| Compound | Symmetry | Case | Theory | Remark | Result |
|---|---|---|---|---|---|
| clean silicon (100) surface with p(2×2) dimer buckling | - | gain peak (mostly the antisymmetric N-C stretch of CH3 bonded to N) in the infrared difference spectrum (after less before, reacting groups only, field normal to the surface, 20 cm-1 line width) of the step SiMe3(NMe2) → SiMe3* + NMe2*, 1.2 nm² supercell | r²SCAN+rVV10 | not checked against measurements; the product may have lower forms | gain in integrated IR intensity per cell, taken as that of one line of matching height 1.5 km/mol |
| ferroelectric lithium tantalate | - | point defect Se_O | HSE06 hybrid DFT | a further charge may be stable | maximum stable charge state 4 e; lowest value of q among the stable charge states 0.00 e |
| hafnon (hafnium orthosilicate) | - | point defect Sn_Hf, charge -1, spin 1/2, about D2d symmetry, nucleus: Si with 4 O at 1.61 to 1.63 Å, 3.02 Å from the atom with the most spin, mean of 2 alike | HSE06 hybrid DFT | this charge is never the stable one; the isotropic part lacks core polarization | eigenvalue of A(²⁹Si) closest to zero 1.40 MHz; middle principal silicon-29 HFC value by magnitude 3.60 MHz; ²⁹Si HF tensor principal value Aii (largest in magnitude) 3.84 MHz |
| gas-phase dissociative ionization e⁻ + Co(C2Me2)(CO)2(NO) → Co(CO)2(NO)⁺ + MeC≡CMe + 2 e⁻ | - | C2Me2: 2-butyne | B2GP-PLYP-D3(BJ)//ωB97X-D3(BJ) | not checked against measurements | thermochemical reaction threshold ΔE(0 K) 8.44 eV |
| α-cristobalite SiO2(101) surface with 4.9 single silanol groups per nm² | - | band of the O-H stretch of hydrogen-bonded OH2 bonded to Mg (one mode per cell) at the reacting site before the step Mg-O-H* + Hf(NMe2)4 → Mg-O-Hf(NMe2)3* + HNMe2 (earlier: MgCp2 binds at O-H and loses Cp as CpH, then H2O replaces the grafted group's Cp with OH, releasing CpH), 1.6 nm² supercell | rev-vdW-DF2 | not checked against measurements; other bonds also changed, which the equation doesn't show | IR band intensity per simulation cell (electric field along the surface normal) 210 km/mol |
| rock salt ZnO with Co on 16.7% of the cation sites | - | stress-free, one quasi-random Zn40Co8O48 cell | HSE06 on r²SCAN+rVV10 geometries | the same calculation in r2SCAN+rVV10 missed its lab check; a structure has almost no gap, so the k-mesh may be too coarse | energy relative to the wurtzite phase 231.9 meV per formula unit |
| β-Ga2O3(010), fluorinated and reconstructed, carrying terminal plus bridging F after substitution of 2.2 O per nm² by 2 F apiece | - | reaction O(surface) + 2 HF(g) → 2 F(surface) + H2O(g), surface unit cell of 1.37 nm² | rev-vdW-DF2//r²SCAN+rVV10 | not checked against measurements; a rebuilt layer, which a real surface needn't reach | avg. reaction energy, zero to current coverage -0.82 eV |
| bare W(110) slab | - | Cl atom (bonded to 3 W of the surface; one of 3 alike) of reacted WOCl4 (split into ClOW (on W) and 3 × Cl (on W)), surface coverage 0.88 nm⁻² | RPBE ΔSCF on r²SCAN+rVV10 geometries | not checked against measurements; other products may be lower | Cl 2p3/2 binding energy shift relative to Cl bonded to W in gas-phase WOCl4 (work function of the adsorbate-free surface added) -1.63 eV |
| ZrF4 + H2O2 → Zr(OOH)F3 + HF (gas-phase protonolysis) | - | - | ωB97M-V//ωB97X-D3(BJ) | this method missed its lab check on transition metals' reaction enthalpies | 298 K reaction enthalpy 28.5 kJ/mol; Gibbs free energy of reaction at 100 °C and 1 bar 29.7 kJ/mol; Gibbs free energy of reaction at 200 °C and 1 bar 30.2 kJ/mol; Gibbs free energy of reaction at 300 °C and 1 bar 30.4 kJ/mol; Gibbs free energy of reaction at 400 °C and 1 bar 30.6 kJ/mol |
| rutile TiO2 with 4 P_Ti + 1 V_Ti per 12 f.u. | - | most favorable arrangement found, C2 symmetry, no external stress | r²SCAN+rVV10 | not checked against measurements; the rutile cell is partly reconstructed | mean P–X distance (X = bonded atom) 1.534 angstrom; shortest P bond length 1.515 angstrom; CN_eff(P) 4; maximum P displacement from the ideal position 0.93 angstrom; mean Ti–X distance (X = bonded atom) 1.895 angstrom; shortest Ti bond length 1.743 angstrom |
| reaction HF + Si(NH2)3(OSi(OH)3) → Si(OH)(NH2)3 + SiF(OH)3 in aqueous solution | - | 1 M in pure H2O, no dissociation, no explicit solvent waters | ωB97M-V/C-PCM//B3LYP-D4 | checked against only a few measurements | Gibbs free energy change for the reaction at 25 °C -26.4 kJ/mol |
| 4H-SiC | P63mc | Be on Si's site next to interstitial O, 4H polytype, charge -1, spin 1/2, on the quasi-cubic site of Si, about Cs symmetry, nucleus: C with 1 O at 1.36 Å and 2 Si at 1.81 Å, with the most spin | DD-PBE0 on HSE06 geometries | - | isotropic ¹³C hyperfine coupling constant 67.4 MHz; anisotropic ¹³C HFC A_aniso (A∥ = A_iso + 2A_aniso) 66.2 MHz; Voronoi spin population of the atom 0.659 electrons |
| InAlP2 | P-4m2 | point defect B_i | HSE06 hybrid DFT | a lower state may be missing; a charge may not be stable; this method missed its lab check | (+1/0) defect level above the top of the valence band 1.49 eV; (+1/0) defect level below the bottom of the conduction band 0.78 eV; (0/−1) defect level above the top of the valence band 1.67 eV; (0/−1) defect level below the bottom of the conduction band 0.60 eV |
| NH3* → NH2* + H* on Ru(0001) precovered with 1.3 cod nm⁻² | - | 1.59 nm² cell, cod: 1,5-cyclooctadiene | RPBE//rev-vdW-DF2 | the clean surface's cell may differ in width | TS energy shift, covered minus clean surface, gas-referenced 0.18 eV |
| gaseous P(OH) | - | name: hydroxophosphorus | binary-encounter-Bethe (BEB) theory on Hartree-Fock orbitals with an ωB97M-V threshold | this method missed its lab check | maximum total ionisation cross section by electron impact 5.23 Å² |
| dissociation of adsorbed SiH3CH3 into adsorbed SiH2CH3 and H on W-covered, Si-terminated tetragonal WSi2(112) (18.5 W nm⁻²) | - | 1.24 nm² surface supercell | r²SCAN+rVV10//rev-vdW-DF2 | not checked against measurements; an adsorbed state may be short-lived; it may split as it lands; the layer is metastable | reaction energy with each species adsorbed separately -1.39 eV |
| hafnia (HfO2) | Pca21 | point defect W_Hf, overall spin moment 2 μB when the defect charge is 0, 3 μB when it is -1 | r2SCAN meta-GGA | from an extrapolated curve; such values missed their lab check | Franck–Condon energy EFC in final charge state -1, from the ground-state geometry of initial charge state 0 1.19 eV; Huang–Rhys S of the final charge state -1 after a vertical transition at the geometry of charge state 0 48 |
| unfunctionalized GaN(10-10) | - | ordered monolayer of the amine C10H6F17N (R-NH2 → RNH2*, R = 1H,1H,2H,2H-perfluorodecyl) | BEEF-vdW on rev-vdW-DF2 geometries | this kind of calculation missed its lab check; at one density or more, protons moved, so the layer isn't quite the equation's product | surface coverage that minimizes the energy per molecule (out of 2.03, 2.43 and 3.04) 2.43 molecules/nm² |
| interstitial O defect in the near-interface region of a SiO2/4H-SiC(11-20) stack | - | 1.7 Å into the 4H-SiC from interface 2, bonded to 3 Si at charge +2, bonded to 1 C + 1 Si at charge -2 | HSE06 hybrid DFT | one site in one model; a metastable level; includes a wider rearrangement of the stack; this method missed its lab check | vertical (-1 → -2) level relative to the valence band maximum of 4H-SiC 3.49 eV; energy gained by relaxing the defect in charge state -2 from the geometry of charge state -1 0.53 eV; vertical (-2 → -1) level relative to the valence band maximum of 4H-SiC 2.34 eV; energy gained by relaxing the defect in charge state -1 from the geometry of charge state -2 0.62 eV; mass-weighted structural difference between the equilibrium geometries in charge states -1 and -2 1.2 amu^½ Å |
| an extra Ir atom in silicon-rich hydrogenated amorphous silicon nitride (SiN:H) with 13% H | - | charge 0, mean over cells | HSE06 on r²SCAN geometries | not checked against measurements; the glass is a bond-switching model; a lower path may be missing | barrier to diffuse 10 Å from its lowest-energy site 4.33 eV |
| Me2NH on bare Ag(111) | - | adsorbed as the whole molecule, 0.87 per square nanometre | r²SCAN+rVV10 | this method missed its lab check | E_ads (negative for stable adsorption) -0.85 eV |
| uncovered (110) surface of TiO2 with the rutile structure | - | ordered monolayer of the amine C10H6F17N (R-NH2 → RNH2*, R = 1H,1H,2H,2H-perfluorodecyl), grafting density 2.09 molecules/nm², 2 per simulation cell | rev-vdW-DF2 | this kind of calculation missed its lab check; sensitive to the slab's thickness | film thickness from the topmost atom of the uncoated substrate to the topmost atom of the monolayer, ignoring hydrogen 8.5 angstrom |
| SiH3 adsorbed at 0.7 iPr-DAD nm⁻² precoverage on the Si-terminated CoSi2(111) surface | - | 1.49 nm² cell, iPr-dad: 1,4-diisopropyl-1,4-diazabutadiene | RPBE//rev-vdW-DF2 | the same calculation in rev-vdW-DF2 missed its lab check on clean surfaces | reaction energy of formation from gaseous SiH4 and gaseous H2 -0.49 eV |
| zinc(II) oxide (ZnO) | - | point defect Ag_Zn, 1E20 defects/cc, defect charge -1, free-carrier scattering off | r²SCAN + T-matrix and Boltzmann transport | this method missed its lab check on dopants that give free carriers; the defect's scattering is probably a little low; the longest shear waves are probably too slow; rough, as an atom is too loosely held to be harmonic | mean phonon-defect scattering rate τ⁻¹ at a frequency of 0.5 THz 0.18 ns⁻¹; mean phonon-defect scattering rate τ⁻¹ at a frequency of 1 THz 13 ns⁻¹ |
| amorphous Si3N4 substrate covered with NH2 at 4.3 per nm² and NH at 4.3 per nm² | - | etch step (*N)3Si(OH) + H2O(g) → (*N)2Si(OH)2 + *NH (H2O breaking the Si-N back bond), Si site, starting coordination 1 O (1.65 Å) + 3 N (1.73, 1.78, 1.79 Å), rupture of the 1.79 Å bond, lateral cell area 1.16 nm² | HSE06-D3(BJ)//r²SCAN+rVV10 | not checked against measurements; its edge-sharing tetrahedra may be unusually reactive; one patch of a glass that a learned potential made; one site of one small amorphous model; the surface is metastable, as it has a lower form | reaction energy from separated reactants to product -1.61 eV |
| Si2H6* → SiH3SiH2* + H* step on Si-terminated NiSi2(111) at a CO precoverage of 7.8 nm⁻² | - | 1.15 nm² surface supercell | harmonic transition-state theory on RPBE//rev-vdW-DF2 | the layer has a lower arrangement that the search missed; the surface itself rearranges; counts from the reactant's rearranged layer; the top may be too high, as its layer is in a higher form than the reactant's; the layer is metastable; any barrier to entering the layer is left out; only an estimate, as no saddle converged | log10 of the reactive sticking coefficient at 300 °C, neglecting site blocking by the layer -13.7 |
| tantalum mononitride (TaN) | P-62m | diffusion of interstitial oxygen, in-plane (001) diffusion, fastest direction, O kicking out N, 1 bar H2O / 1 bar H2, dilute-solution limit without compound formation | r²SCAN+rVV10 + harmonic transition-state theory on rescaled r²SCAN geometries and vibrations | not checked against measurements; a lower path may have been missed; beyond the dilute limit, so only a formal value | log10 P (permeability in atoms/m/s, T = 100 °C) -44.6; log10 P (permeability in atoms/m/s, T = 400 °C) -15.3; log10 P (permeability in atoms/m/s, T = 800 °C) -1.6 |
| amorphous indium zinc oxide with an atomic In:Zn ratio of 2:1 | - | O atom (bonded to 4 In; 3.84 Å from the defect) at interstitial H (charge -1; as a hydroxyl; nearest metals In at 2.4 Å, In at 2.7 Å, In at 2.7 Å, In at 3.3 Å and In at 3.4 Å) | HSE06 on r²SCAN geometries | such values missed their lab check; a learned potential made the glass; it may ionize in a larger cell; metals trap two of the electrons, and in HSE06 such forms are almost never as stable as charge +1 | nuclear quadrupole coupling constant C_Q of ¹⁷O -0.53 MHz |
| hexagonal boron nitride | - | Mg_B-Mg_B pair, at the measured lattice, charge -1, spin 1/2, about C1 symmetry, nucleus: B with 3 N at 1.38 to 1.46 Å, 1.38 Å from the atom with the most spin | r²SCAN on HSE06 geometries | this charge is never the stable one | e²qQ/h for ¹¹B 3.65 MHz; Voronoi spin population of the atom -0.010 electrons |
| alpha-Al2O3 | R-3c | interstitial Si, charge +2, no free-carrier scattering, 1e20 defects/cm³ | HSE06 (partly with r²SCAN force constants) + T-matrix and Boltzmann transport | the same calculation in r2SCAN missed its lab check on dopants that give free carriers; the defect's scattering is probably a little low | mean phonon-defect scattering rate at 2 THz (force-constant perturbation only) 3.1 ns⁻¹; mean phonon-defect scattering rate at 3 THz (force-constant perturbation only) 18 ns⁻¹; mean phonon-defect scattering rate at 4 THz (force-constant perturbation only) 82 ns⁻¹; mean phonon-defect scattering rate at 6 THz (force-constant perturbation only) 380 ns⁻¹; mean phonon-defect scattering rate at 8 THz (force-constant perturbation only) 300 ns⁻¹; mean phonon-defect scattering rate at 12 THz (force-constant perturbation only) 280 ns⁻¹ |
| a-InGaZnO (In:Ga:Zn = 2:3:1) | - | In atom (with a share of the trapped electrons; neighbours O at 2.17, 2.31 and 2.47 Å; nearest metal Ga at 2.87 Å; 1.45 Å from the defect) at an O vacancy with one H 2.0 Å away (charge -1; as H on metal; the missing O was bonded to 1 In and 2 Ga; the metals nearest to the vacant site are In at 1.5 Å, Ga at 2.0 Å, Ga at 2.6 Å, Zn at 3.3 Å and Ga at 3.4 Å) | r2SCAN meta-GGA | a learned potential made the glass; it may ionize in a larger cell; metals trap two of the electrons, and in HSE06 such forms are almost never as stable as charge +1 | change in s-orbital occupation in the atomic sphere relative to the same atom in the defect-free structure 0.35 |
| aqueous-phase reaction of HF, aided by H3O⁺, with the silicon nitride model compound Si(NH2)(OH)2-N(SiH3)2 to break the Si–N bond | - | 3 more waters included explicitly, 1 mol dm⁻³ etchant with its components already associated, proceeds associatively | r²SCAN-D4/SMD//B3LYP-D4 | this method missed its lab check | free energy of the pre-reaction complex with respect to the isolated reactants at 25 °C -21.8 kJ/mol |